Formula, Space group, Case, Functional, Result, experiment
orthorhombic Hf2GeSb, Cmcm, -, DFT (r2SCAN), mass density 11.03 g cm⁻³; energy relative to competing phases 99 meV/atom; atomization energy per atom 5.39 eV/atom; electronic density of states at the Fermi level N(EF) 0.37 per eV per atom, -
KPtGa4Ge2, Pmm2, -, r2SCAN+rVV10, mass density 6.99 g cm⁻³; energy relative to competing phases 57 meV/atom; atomization energy per atom 3.72 eV/atom; electronic density of states at the Fermi level N(EF) 0.36 per eV per atom, -
trigonal CrHg8P15 (chromium mercury phosphide), P3m1, -, DFT (r2SCAN), mass density 6.48 g cm⁻³; energy relative to competing phases 125 meV/atom; atomization energy per atom 2.36 eV/atom, -
Ta3NbO4(AsO4)4, P21, -, DFT (r2SCAN), mass density 4.94 g cm⁻³; energy relative to competing phases 1 meV/atom; atomization energy per atom 5.72 eV/atom, -
orthorhombic CsRbSmYS4, Pmma, -, DFT (r2SCAN), mass density 4.19 g cm⁻³; energy relative to competing phases 11 meV/atom, -
orthorhombic TlAsTeO6, Imma, -, DFT (r2SCAN), mass density 7.10 g cm⁻³; energy relative to competing phases 23 meV/atom; atomization energy per atom 3.81 eV/atom, -
hexagonal MgHf3C2 (magnesium hafnium carbide), P6_3/mmc, -, DFT (r2SCAN), mass density 9.86 g cm⁻³; energy relative to competing phases 27 meV/atom; atomization energy per atom 6.75 eV/atom; electronic density of states at the Fermi level N(EF) 0.31 per eV per atom, -
orthorhombic CsGaSb4 (cesium gallium antimonide), Pnma, -, DFT (r2SCAN), mass density 5.25 g cm⁻³; energy relative to competing phases -41 meV/atom; atomization energy per atom 2.63 eV/atom, -
trigonal CsSc24As20Te8, P3m1, -, DFT (r2SCAN), mass density 4.58 g cm⁻³; energy relative to competing phases 41 meV/atom; atomization energy per atom 4.76 eV/atom; electronic density of states at the Fermi level N(EF) 0.16 per eV per atom, -
RbLa2Te3, P63/mmc, -, r2SCAN+rVV10, mass density 5.45 g cm⁻³; energy relative to competing phases 13 meV/atom; atomization energy per atom 4.56 eV/atom; electronic density of states at the Fermi level N(EF) 0.35 per eV per atom, -
cubic In3GaGeTe4, Pa-3, -, r2SCAN+rVV10, mass density 5.83 g cm⁻³; energy relative to competing phases 78 meV/atom; atomization energy per atom 3.09 eV/atom, -
tetragonal AgHg2GaS4 (silver mercury gallium sulfide), I-42m, -, DFT (r2SCAN), mass density 6.19 g cm⁻³; energy relative to competing phases 18 meV/atom; atomization energy per atom 2.73 eV/atom, -
Hf12Ta24CuC30, C2/m, no spin, DFT (r2SCAN), mass density 13.77 g cm⁻³; atomization energy per atom 8.28 eV/atom; electronic density of states at the Fermi level N(EF) 0.175 per eV per atom, -
triclinic aluminium phosphate, P-1, -, DFT (r2SCAN), mass density 1.93 g cm⁻³; atomization energy per atom 5.90 eV/atom, "AlPO4 (berlinite, P3121): density = 2.57 g/cm³"
chalcopyrite copper aluminum ditelluride, -, -, DFT (r2SCAN), mass density 5.24 g cm⁻³; energy relative to competing phases -35 meV/atom; atomization energy per atom 3.43 eV/atom, density = 5.5 g/cm³ (chalcopyrite)
orthorhombic Ge3I4Br2, Fdd2, -, r2SCAN+rVV10, mass density 4.79 g cm⁻³; energy relative to competing phases 22 meV/atom; atomization energy per atom 2.70 eV/atom, -
ThTaC2, Pnma, -, DFT-PBEsol, mass density 12.44 g cm⁻³; energy relative to competing phases -32 meV/atom; electronic density of states at the Fermi level N(EF) 0.30 per eV per atom, -
ZrMoO4, I41/amd, -, r2SCAN+U, mass density 6.60 g cm⁻³; energy relative to competing phases 46 meV/atom, -
Pb2LuTaO6, P21/c, -, r2SCAN+rVV10, mass density 10.21 g cm⁻³; energy relative to competing phases 5 meV/atom; atomization energy per atom 6.28 eV/atom, -
Cs2Te2, Cmmm, -, r2SCAN+rVV10, mass density 4.89 g cm⁻³; energy relative to competing phases 26 meV/atom; atomization energy per atom 2.72 eV/atom, -
orthorhombic Tb2ZnS4 (terbium zinc sulfide), Pnma, -, DFT (r2SCAN), mass density 5.00 g cm⁻³; energy relative to competing phases 23 meV/atom, -
wurtzite aluminum antimonide, P6_3mc, -, DFT (r2SCAN), mass density 4.19 g cm⁻³; energy relative to competing phases 8 meV/atom; atomization energy per atom 3.33 eV/atom, "AlSb (F-43m): cohesive energy = 3.6 eV per atom (enthalpy of atomisation); AlSb (cubic, F-43m): density = 4.26 g/cm³ (298 K)"
Cr2SiB2, P-4m2, -, DFT (r2SCAN), mass density 5.34 g cm⁻³; atomization energy per atom 5.10 eV/atom; electronic density of states at the Fermi level N(EF) 0.496 per eV per atom, -
monoclinic ScZrAl19B42 (scandium zirconium aluminum boride), Pm, -, DFT (r2SCAN), mass density 3.36 g cm⁻³; energy relative to competing phases 38 meV/atom; atomization energy per atom 5.48 eV/atom; electronic density of states at the Fermi level N(EF) 0.15 per eV per atom, -